Substitutional Zr (Zr(W)) in W (#229) was studied in LAK + defect scattering theory (remark: spin-orbit coupling would change it), where its residual resistivity in the dilute limit equals 2.31 μΩ cm per at.%. Within r2SCAN + defect scattering theory, interstitial Rh in RhAl (Pm-3m) (remark: not checked against measurements; a host atom left its site as it relaxed) is found to have a residual resistivity in the dilute limit of 46.3 μΩ cm per at.%. Within RPBE + defect scattering theory, Cr on Co's site in CoSi2 (Fm-3m) (remark: not checked against measurements; it's magnetic in only some functionals) is found to have a residual resistivity in the dilute limit of 10.6 μΩ cm per at.%. A native Pd interstitial (Pd(i)) in Pd2Al3 (#164) was studied in r2SCAN + defect scattering theory (remark: not checked against measurements), where its residual resistivity in the dilute limit (averaged over directions) equals 6.89 μΩ cm per at.%, its residual resistivity in the dilute limit (along a) equals 6.43 μΩ cm per at.% and its residual resistivity in the dilute limit (along c) equals 7.83 μΩ cm per at.%.